Simulation summary

With HSE, we obtain for orthorhombic Na2Ni3Se4 [Immm, #71] a calculated energy gap of 1.02 eV.